Calculated properties

## TbAgAs2 [Pnma, #62]
r²SCAN+rVV10 results
remark: 4f moments left out
net spin moment: 0.0 μB per atom

## Ba2Ag2Te3 [R-3m, #166]
SCAN results
crystal density: 5.99 g/cm^3

## Cu3PS4 [Pmn21, #31], carriers: holes
HSE06 with spin-orbit coupling where it matters, averaged at 300 K, over all directions results
average hole effective mass (HSE06): 0.97 m0

## MgHgTe2 [I-42d, #122], (001) surface
r²SCAN+rVV10 results
surface formation energy: 0.4 J/m²

## U2Al3Si [R-3m]
r2SCAN meta-GGA results
crystal density: 8.61 g/cm^3
signed distance to the hull of all other phases (positive above): 12 meV atom⁻¹
atomization energy per atom: 4.71 eV per atom
total density of states (TDOS) at EF: 0.55 per eV per atom

## Sr12Al14O33 [I-4, #82], point defect N_{O}
the study of a defect (r²SCAN, along one configuration coordinate) results
Huang-Rhys factor of the defect: 29.3
room-temperature linewidth of the acceptor emission band: 0.639 eV

## AgHg2InTe4 [I-42m, #121]
r2SCAN meta-GGA results
net spin moment: 0.0 μB per atom

## Sr2Au3Bi [Fmmm, #69]
r2SCAN meta-GGA results
shear modulus μ: 16 GPa
modulus of elasticity in tension: 42 GPa

## HfGeSe3 [Pnma, #62]
r²SCAN+rVV10 results
formation energy from the elements: -1.0 eV per atom

## Y3Pt2Ga9 [Immm, #71]
r2SCAN meta-GGA results
shear modulus μ: 60 GPa
modulus of elasticity in tension: 150 GPa

## BaCo2(PO4)2 [P-3]
r²SCAN+U results
net spin moment: 0.0 μB per atom

## U2RhGa3 [P63/mmc, #194]
r2SCAN meta-GGA results
formation energy from the elements: -0.5 eV per atom